Calculated properties

1. La2C2N4ClF in Pm, monoclinic: DFT (PBEsol) electron effective mass 2.19 m_e
2. InGa5Se2S4 in Cm, monoclinic, Br substitutional on Se (site 2 of 2), 1-in-6 replacement: DFT-LDA calculated widest gap in the density of states around EF 0.841 eV, calculated HOMO-LUMO gap 0.000 eV
3. Mg-Ta-Ir compound MgTaIr2 in P4/mmm, tetragonal, (110) surface plane, 4.2 Å slab: vdW-DF3-opt1 work function φ 4.5 eV
4. Hf-Ni-Sn compound HfNi6Sn in P4/mmm, tetragonal: MS-B86bl DOS near EF (about ±0.4 eV) 0.602 states/eV per atom
5. BaClBr in Pnma, neutral Cl-on-Br antisite, 24-atom cell, from the pure elements: HSE06 hybrid DFT defect formation energy -0.4 eV
6. PdPtOCl2 in C2/c, monoclinic: LAK (remark: doubtful: it includes the strain energy of another functional's geometry) formation energy from the elements -0.7 eV atom⁻¹
7. hafnium zirconium tantalum silicide (HfZrTa2Si2) in I4mm, tetragonal: BEEF-vdW DOS near EF (about ±0.2 eV) 0.489 states/eV per atom
8. NbW3S6Se2 in P-6m2, hexagonal, neutral W self-interstitial, relative to the pure elements, supercell of 36 atoms: rev-vdW-DF2 (remark: doubtful: it includes the strain energy of another functional's geometry) defect formation energy 2.1 eV
9. antiperovskite Y3SnC, Cd substitutional on Sn, 1-in-8 replacement: MACE-MPA-0 (machine-learned potential) ΔE_sub 1.5 eV
10. B20 RuGe, Ir substitutional on Ru, 1-in-16 replacement: HSE06 hybrid DFT (remark: doubtful: it includes the strain energy of another functional's geometry) ΔE_sub 0.5 eV
11. yttrium scandium gallium selenide (Y3Sc2GaSe6) in Cm, monoclinic: HSE06 hybrid DFT formation energy from the elements -1.7 eV atom⁻¹
12. Ag-Al-Ga compound Ag8AlGa5 in Pm, monoclinic: DFT (PBEsol) formation energy from the elements 0.0 eV atom⁻¹
13. Li2SeI6 in R-3, sheet, 3 layers: DFT-LDA conduction band minimum below the vacuum level 4.8 eV
14. Sr-Ga compound Sr2Ga3 in Cmcm, orthorhombic, (001) surface plane, 6.5 Å slab: DFT (PBEsol) work function φ 3.0 eV
15. rubidium aluminum sulfide (RbAlS2) in Ama2, orthorhombic, (110) surface plane, 7.8 Å slab: HSE12+SOC conduction band minimum below the vacuum level 2.4 eV
16. lithium lead fluoride (Li2PbF6) in P-31m, trigonal, (11-20) surface plane, 5.0 Å slab: DFT (PBEsol) conduction band minimum below the vacuum level 5.9 eV
17. monoclinic BaBiO3 in C2/m, monoclinic, La substitutional on Ba, 1-in-6 replacement: r2SCAN meta-GGA a 10.64 Å, lattice parameter b 6.180 Å, unit-cell parameter c 6.194 Å, average nearest-neighbor distance at the 5-coordinate dopant site 2.460 Å, volume change per atom 0.346 %
18. cesium sodium tungsten fluoride (Cs2NaWF6) in Fm-3m, cubic, neutral F vacancy defect, 30-atom supercell: rev-vdW-DF2 (remark: doubtful: the average over energy may be far from the value at the Fermi level itself, and can even change the other way) DOS near EF (about ±0.4 eV) 0.840 states/eV per atom
19. Ba-Ir-Sn compound BaIr2Sn2 in P4/nmm, tetragonal, (100) surface plane, 4.5 Å slab: r2SCAN+D3(BJ)-ATM surface energy σ 0.9 J m-2
20. Mn in P6_3/mmc, hexagonal, (0001) surface plane, 15.9 Å slab: HSE06 hybrid DFT work function φ 5.2 eV; vs observed: Mn (I-43m): work function 4.1 eV (photoelectric)
21. strontium nickel oxide (SrNi4O8) in R-3m, rhombohedral: PBEsol+DMFT largest screened d-shell local moment in the paramagnetic phase 1.679 μB, largest instantaneous d-shell magnetic moment 1.774 μB
22. Sn2HgO2Cl2 in C2/m, monoclinic: r2SCAN meta-GGA hole eff. mass (directional harmonic avg.) 1.217 m_e, G_VRH 9.04 GPa, E_Hill 23.85 GPa, VRH Poisson's ratio 0.319, longitudinal wave velocity of the polycrystalline aggregate 2.431 km/s, polycrystalline transverse sound velocity 1.254 km/s
23. Mn-Pd-Au compound MnPd12Au3 in P4/mmm, tetragonal: r2SCAN meta-GGA a 3.941 Å, unit-cell parameter c 15.86 Å
24. AlB2P2As in C2, (100) surface, 5.1 Å film: DFT (PBEsol) surface energy σ 1.3 J m-2
25. Ga5AlAs2Sb4 in Pm, monoclinic, Sn substitutional on Al, 1-in-4 replacement: DFT-LDA calculated HOMO-LUMO gap 0.000 eV
26. sodium manganese tin oxide (Na2MnSnO4) in P2/m, monoclinic, neutral H interstitial, 32-atom supercell: N12 DOS near EF (about ±0.4 eV) 0.100 states/eV per atom, electron spin polarization in an energy window around EF -33.75 %, total spin moment per cell 19.7 μB, max. atomic spin moment ms 4.374 μB
27. V5Mo7 in C2/m, (100) surface, 6.5 Å film: DFT (PBEsol) surface energy σ 3.2 J m-2
28. LiCuIn4AsPS4 in Pmn2_1, orthorhombic: PET-OMat-S (machine-learned potential) G_VRH 23.34 GPa, E_Hill 60.55 GPa, highest Γ-point phonon frequency of the simulation cell 382.5 1/cm, energy relative to the composition-weighted average of LiCuIn4As2S4 and LiCuIn4P2S4 in their Pmn21 forms 2.307 meV/atom, VRH Poisson's ratio 0.297, longitudinal wave velocity of the polycrystalline aggregate 4.301 km/s
29. Sn3Ge5SeTe7 in P1, triclinic, Sb substitutional on Te (site 2 of 7), 1-in-14 replacement: r2SCAN meta-GGA calculated widest gap in the density of states around EF 0.237 eV, calculated HOMO-LUMO gap 0.000 eV
30. scheelite CaWO4, Y substitutional on Ca, 25% Y doping: DFT (PBEsol) (remark: doubtful: the cell isn't fully relaxed) total spin moment per cell 0.468 μB, max. atomic spin moment ms 0.114 μB
31. Rh-Ni-Cu-Zn compound RhNiCuZn in F-43m, cubic, (110) surface plane, 8.2 Å slab: r2SCAN+rVV10 magnetic moment per atom 0.2 μB/atom
32. Cd3Se2Te in Fdd2, neutral Cd vacancy (site 2 of 3), 24-atom cell: DFT (PBEsol) calculated widest gap in the density of states around EF 0.570 eV, calculated HOMO-LUMO gap 0.570 eV